Simulation summary

Calculations on the reaction As-Se + H2 → As-H + H-Se of one molecule with one As-Se bond in a-As2Se3 (for one 2.52 Å As–Se bond selected for low product energy, attacked As coordinated by 3 Se, leaving Se by 2 As, As–Se–As angle 87°) with PBE0-D3(BJ) on r2SCAN+rVV10 geometries (remark: barely checked against measurements; a learned potential made the glass; probably about 0.2 eV too low, to judge by coupled cluster on molecules) yield a barrier height ΔE‡ relative to the infinitely separated molecule and glass of 1.28 eV and an activation energy relative to the molecule's lowest-energy state next to the bond of 1.31 eV.
Calculations on ruthenocene on clean Re(0001) (molecular adsorption, coverage 0.95 nm⁻²) with vdW-DF2 (remark: the same calculation in r2SCAN+rVV10 missed its lab check; partly dissociated, with a bond stretched by over 18%; at best metastable, as a reacted form is lower in r2SCAN+rVV10) yield an adsorption energy (negative if bound) of -0.88 eV.
With detailed balance with unit sticking on r2SCAN+rVV10//rev-vdW-DF2, we obtain for NH3 adsorbed on Al/Cu-terminated η2-CuAl(001) (axes b < c < a) (remark: the same calculation in rev-vdW-DF2 missed its lab check on binding energies) a log10(k_des/s⁻¹) at 200 °C of 3.2, a log10(k_des/s⁻¹) at 300 °C of 5.3 and a log10(k_des/s⁻¹) at 400 °C of 6.7.
With LC-ωPBE-D3(BJ)/SMD//B3LYP-D4, we obtain for Si–O bond scission in Si(OSiH3)2(CH3)–OSiH3 (low-k SiCOH cluster model) by HF together with H3O⁺ in water (associative reaction path, 1 M etchant as a preformed complex, 3 added explicit waters) (remark: this method missed its lab check; the change with temperature is unreliable) a log10 of the reaction rate per bond in 1/s from the Eyring equation at 80 °C with the preassociated etchant complex at 1 M of -2.1.
Calculations on Ta on Ru's site in amorphous Ru70Ta30 (mean over sites) with r²SCAN (remark: not checked against measurements; a learned potential made the glass; only 1 site gave a value; sites were chosen for an easy hop of the host's atom) yield a binding energy to a neighboring Ru vacancy (positive = attractive) of 0.16 eV and a migration energy for exchange with a neighbouring Ru vacancy of 0.46 eV.
With r²SCAN, we obtain for Bi_Ba in rhombohedral BaTiO3 a nearest-neighbour Bi–O distance, charge state +1 of 2.28 angstrom, a magnitude of the Bi displacement from its lattice site for defect charge +1 of 0.58 angstrom, a nearest-neighbour Bi–O distance, charge state 0 of 2.28 angstrom and a magnitude of the Bi displacement from its lattice site for defect charge 0 of 0.57 angstrom.
Calculations on (Be, Ge) co-doped layered hexagonal GaN with 4.17% Be and 4.17% Ge on the cation sites, layers held flat (cell and ions relaxed to zero stress, single Ga44Be2Ge2N48 SQS cell) with r2SCAN+rVV10 yield a mean Bader charge on Ga atoms of 1.71 e, a mean Bader charge on Be atoms of 1.74 e, a mean Bader charge on Ge atoms of 2.11 e and a mean Bader charge on N atoms of -1.72 e.
With r²SCAN, we obtain for the N_O defect in a-Ga-Zn-O (Ga/Zn = 2/1) (at the oxygen site bound to gallium at 1.82 and 1.95 Å and to zinc at 1.98 Å before defect formation) (remark: a learned potential made the glass; not checked against measurements, and a related check on crystals missed; a single hole may be bound too weakly; one site in one model) an effective two-electron correlation energy (U_eff) of 0.44 eV.
With HSE06 ΔSCF on r2SCAN+rVV10 geometries, we obtain for a Cl atom (bonded to Al, and to Hf of the surface) of intact adsorbed AlMe2Cl on pristine (001) facet of m-HfO2 (adsorption density 0.95 nm⁻²) (remark: its lab check passed, but had no case like this; the surface is metastable, as it has a lower form; a bond of the surface opens) a Cl 2p3/2 BE (vs. E_vac of the adsorbate-free surface, one-point calibration to experiment) of 205.01 eV.
With ωB97X-D3(BJ), we obtain for the reactant complex of the gas-phase protolysis Sc(CH3O)2Br + CH3OH → Sc(CH3O)3 + HBr (singlet) a scissile Sc–Br bond distance of 2.53 angstrom, a MBO of the Sc–Br bond that breaks in the reaction of 0.81, a scissile H–O bond distance of 0.97 angstrom, a MBO of the H–O bond that breaks in the reaction of 0.92, a Sc–O separation for the bond created by the reaction of 2.21 angstrom and a Mayer bond order for the scandium–oxygen bond established in the course of the reaction of 0.31.
Calculations on an ordered monolayer of the phosphonic acid C6H6F9O3P (R-PO(OH)2 → RPO3H* + ½ H2, R = 1H,1H,2H,2H-perfluorohexyl) on clean Cu(100) with r2SCAN+rVV10 on rev-vdW-DF2 geometries (remark: not checked against measurements; a small difference, which magnifies errors) yield a ΔE per added molecule (2.25 → 2.63 molecules/nm², ΔE < 0 favorable) of -2.7 eV and a ΔE per added molecule (2.63 → 3.16 molecules/nm², ΔE < 0 favorable) of -2.2 eV.
With r2SCAN+rVV10, we obtain for the reaction Si-N + H2S → Si-SH + H-N of one molecule with one Si-N bond in amorphous SiOCN with 11 at.% H (Si40O40N18C10H14 model) (at the transition state, for one typical 1.81 Å Si–N bond, with the attacked Si bonded to 2 O and 2 N and the leaving N to 3 Si at 106° and 127° to the bond) (remark: the glass is a bond-switching model) a partial charge of the attacked silicon from Bader analysis of 2.96 e, a Bader charge on the leaving N atom of -2.11 e, an atoms-in-molecules (AIM) net charge of the molecule's sulfur of -0.40 e and an AIM charge on the hydrogen atom being transferred of 0.41 e.
With HSE06 on r2SCAN geometries, we obtain for a Ga atom (bonded to 4 O; 2.77 Å from the defect) at an O vacancy holding two H (charge +2; as one H on metal and a hydroxyl; the missing O was bonded to 2 In and 1 Ga; nearest metals In at 2.0 Å, In at 2.1 Å, Ga at 2.8 Å, Ga at 3.0 Å and Ga at 3.4 Å) in amorphous In-Ga-Zn-O (In:Ga:Zn = 3:2:1) (remark: such values missed their lab check; a learned potential made the glass) a ⁷¹Ga quadrupolar coupling constant C_Q of 23.3 MHz.
With optB86b-vdW on r2SCAN geometries, we obtain for Cr migration by the vacancy mechanism in Ta2C (P-3m1) (on Ta's site, paired with a vacancy of Ta) (remark: not checked against measurements) an E_b(solute–vacancy), with E_b > 0 for attraction of 0.13 eV.
With r²SCAN, we obtain for the Al_Zn–Li_Zn pair in ZnSe (charge 0, Cs symmetry, atom: the defect's Al, with 4 Se as neighbours) a largest wavenumber from the one-atom partial Hessian (rest of the lattice frozen) of 341 cm⁻¹, a second-highest vibrational wavenumber from the single-atom partial Hessian (all other atoms frozen) of 318 cm⁻¹ and a single-atom vibrational frequency in the softest direction with all other atoms frozen of 315 cm⁻¹.
Calculations on C_N in cubic BN (total magnetic moment 0 μB for q = +1 and 1 μB for q = 0) with r²SCAN (remark: one charge would lose its carrier to a band; such values missed their lab check) yield an effective phonon energy at charge +1, +1/0 configuration coordinate of 60 meV, a Franck–Condon shift d_FC in charge state 0, from the geometry of charge state +1 of 0.37 eV, a Huang–Rhys factor on the q = 0 potential energy surface, starting from the q = +1 structure of 3.2, an effective phonon energy at charge 0, +1/0 configuration coordinate of 94 meV and a full width at half maximum of the emission band at 0 K for electron capture at charge +1 of 0.57 eV.